First-principles data

When the Vac_C–O_C pair in 3C-SiC (3C polytype, charge +1, spin 1/2, about Cs symmetry, nucleus: C with 4 Si at 1.87 to 1.90 Å, 1.87 Å from the atom with the most spin, mean of 2 alike) is calculated with HSE, the principal ¹³C hyperfine coupling constant of smallest magnitude is 20.4 MHz, the ¹³C hyperfine tensor eigenvalue with the second-largest absolute value is 20.7 MHz, the ¹³C hyperfine tensor eigenvalue with the largest absolute value is 37.6 MHz and the core polarisation term of the ¹³C isotropic HFCC is -5.62 MHz.
When Cu on C's site in C [Fd-3m] (charge -2, spin 1/2, about Cs symmetry, nucleus: C with 4 C at 1.49 to 1.56 Å, 2.6 Å from the atom with the most spin, mean of 3 alike) is calculated with HSE, the principal ¹³C hyperfine coupling constant of smallest magnitude is -13.4 MHz, the ¹³C hyperfine tensor eigenvalue with the second-largest absolute value is -14.9 MHz, the ¹³C hyperfine tensor eigenvalue with the largest absolute value is -15.6 MHz and the core polarisation term of the ¹³C isotropic HFCC is 1.73 MHz.
We ran HSE on the H_i–C_i pair in diamond cubic Si [Fd-3m] (charge 0, spin 1/2, about C1 symmetry, nucleus: C with 1 H at 1.10 Å and 3 Si at 1.84 to 1.91 Å, part of the defect, 1.84 Å from the atom with the most spin) (remark: rough, as it's sensitive to the k-mesh) and found that its principal ¹³C hyperfine coupling constant of smallest magnitude is 3.59 MHz, its ¹³C hyperfine tensor eigenvalue with the second-largest absolute value is 3.97 MHz, its ¹³C hyperfine tensor eigenvalue with the largest absolute value is 10.5 MHz and its core polarisation term of the ¹³C isotropic HFCC is -1.43 MHz.
We ran HSE on interstitial C in α-quartz SiO2 [P3221] (charge +1, spin 1/2, about C1 symmetry, nucleus: C with 1 O at 1.17 Å and 2 Si at 1.97 to 2.00 Å, part of the defect, 1.17 Å from the atom with the most spin) (remark: a lower, rearranged state exists) and found that its principal ¹³C hyperfine coupling constant of smallest magnitude is -10.1 MHz, its ¹³C hyperfine tensor eigenvalue with the second-largest absolute value is -84.7 MHz, its ¹³C hyperfine tensor eigenvalue with the largest absolute value is -97.4 MHz and its core polarisation term of the ¹³C isotropic HFCC is -23.9 MHz.
When the Si_Hf–C_O pair in monoclinic HfO2 (charge +1, spin 1/2, on the O site with 4 Hf at a mean 2.20 Å, about C1 symmetry, nucleus: C with 1 O at 1.44 Å, 1 Si at 1.85 Å and 2 Hf at 2.37 to 2.75 Å, part of the defect and with the most spin) is calculated with HSE (remark: this charge is never the stable one), the principal ¹³C hyperfine coupling constant of smallest magnitude is 30.4 MHz, the ¹³C hyperfine tensor eigenvalue with the second-largest absolute value is 35.3 MHz, the ¹³C hyperfine tensor eigenvalue with the largest absolute value is 240 MHz and the core polarisation term of the ¹³C isotropic HFCC is -79.3 MHz.
We ran HSE on C_Al in alpha-Al2O3 (charge +2, spin 1/2, about C1 symmetry, nucleus: C with 3 O at 1.29 to 1.30 Å, part of the defect, 2.85 Å from the atom with the most spin) and found that its principal ¹³C hyperfine coupling constant of smallest magnitude is -0.87 MHz, its ¹³C hyperfine tensor eigenvalue with the second-largest absolute value is -0.93 MHz, its ¹³C hyperfine tensor eigenvalue with the largest absolute value is 1.51 MHz and its core polarisation term of the ¹³C isotropic HFCC is -0.08 MHz.